Computed values

| Formula | Space group | Case | Functional | Remark | Result |
|---|---|---|---|---|---|
| 15R-ZnS | R3m | electrons | HSE06 + spin-orbit coupling | - | S at carrier concentration 1e+20 cm⁻³ and T = 900 K -87 μV/K |
| TaSb2 (tantalum diantimonide) | C2/m, monoclinic | n-type carriers | HSE06 + spin-orbit coupling | - | S at carrier concentration 1e+18 cm⁻³ and T = 900 K -36 μV/K; S at carrier concentration 1e+19 cm⁻³ and T = 900 K -37 μV/K; S at carrier concentration 1e+20 cm⁻³ and T = 900 K -49 μV/K; S at carrier concentration 1e+21 cm⁻³ and T = 900 K -63 μV/K |
| K5AuP2 | P63/mmc | electrons | HSE06 + spin-orbit coupling | - | S at carrier concentration 1e+18 cm⁻³ and T = 900 K -497 μV/K; S at carrier concentration 1e+19 cm⁻³ and T = 900 K -304 μV/K; S at carrier concentration 1e+20 cm⁻³ and T = 900 K -134 μV/K |
| CaNb2O4 | Pbcm, orthorhombic | p-type conduction | HSE06 + spin-orbit coupling | - | S at carrier concentration 1e+18 cm⁻³ and T = 900 K 592 μV/K; S at carrier concentration 1e+19 cm⁻³ and T = 900 K 395 μV/K; S at carrier concentration 1e+20 cm⁻³ and T = 900 K 207 μV/K; S at carrier concentration 1e+21 cm⁻³ and T = 900 K 78 μV/K |
| La3ONS2 | C2/m | holes | r²SCAN + spin-orbit coupling | - | S at carrier concentration 1e+18 cm⁻³ and T = 900 K 810 μV/K; S at carrier concentration 1e+19 cm⁻³ and T = 900 K 612 μV/K; S at carrier concentration 1e+20 cm⁻³ and T = 900 K 413 μV/K; S at carrier concentration 1e+21 cm⁻³ and T = 900 K 213 μV/K |
| CaAsO3 | P-1 | electrons | HSE06 + spin-orbit coupling | - | S at carrier concentration 1e+18 cm⁻³ and T = 900 K -762 μV/K; S at carrier concentration 1e+19 cm⁻³ and T = 900 K -564 μV/K; S at carrier concentration 1e+20 cm⁻³ and T = 900 K -367 μV/K; S at carrier concentration 1e+21 cm⁻³ and T = 900 K -176 μV/K |
| K2PdF6 (potassium hexafluoropalladate(IV)) | P-3m1, trigonal | p-type conduction | HSE06 + spin-orbit coupling | The holes are so heavy that they may hop rather than move in bands, which the calculation assumes | S at carrier concentration 1e+18 cm⁻³ and T = 900 K 863 μV/K; S at carrier concentration 1e+19 cm⁻³ and T = 900 K 664 μV/K; S at carrier concentration 1e+20 cm⁻³ and T = 900 K 466 μV/K; S at carrier concentration 1e+21 cm⁻³ and T = 900 K 266 μV/K |
| Cd2Sn2As3P | C2, monoclinic | p-type conduction | HSE06 + spin-orbit coupling | - | S at carrier concentration 1e+18 cm⁻³ and T = 900 K 111 μV/K; S at carrier concentration 1e+19 cm⁻³ and T = 900 K 416 μV/K; S at carrier concentration 1e+20 cm⁻³ and T = 900 K 246 μV/K; S at carrier concentration 1e+21 cm⁻³ and T = 900 K 108 μV/K |
| Ca4BiAsO | I4mm, tetragonal | n-type carriers | HSE06 + spin-orbit coupling | - | S at carrier concentration 1e+18 cm⁻³ and T = 900 K -529 μV/K; S at carrier concentration 1e+19 cm⁻³ and T = 900 K -334 μV/K; S at carrier concentration 1e+20 cm⁻³ and T = 900 K -169 μV/K; S at carrier concentration 1e+21 cm⁻³ and T = 900 K -82 μV/K |
| rutile titanium(IV) oxide | - | p-type conduction | r²SCAN + spin-orbit coupling | - | S at carrier concentration 1e+18 cm⁻³ and T = 900 K 731 μV/K; S at carrier concentration 1e+19 cm⁻³ and T = 900 K 533 μV/K; S at carrier concentration 1e+20 cm⁻³ and T = 900 K 336 μV/K; S at carrier concentration 1e+21 cm⁻³ and T = 900 K 153 μV/K |
| Rh2WO6 | P4_2/mnm, tetragonal | n-type carriers | HSE06 + spin-orbit coupling | - | S at carrier concentration 1e+18 cm⁻³ and T = 900 K -608 μV/K; S at carrier concentration 1e+19 cm⁻³ and T = 900 K -427 μV/K; S at carrier concentration 1e+20 cm⁻³ and T = 900 K -245 μV/K; S at carrier concentration 1e+21 cm⁻³ and T = 900 K -137 μV/K |
| Sr4Hf3TiO12 | P-1, triclinic | p-type conduction | HSE06 + spin-orbit coupling | - | S at carrier concentration 1e+18 cm⁻³ and T = 900 K 866 μV/K; S at carrier concentration 1e+19 cm⁻³ and T = 900 K 668 μV/K; S at carrier concentration 1e+20 cm⁻³ and T = 900 K 470 μV/K; S at carrier concentration 1e+21 cm⁻³ and T = 900 K 274 μV/K |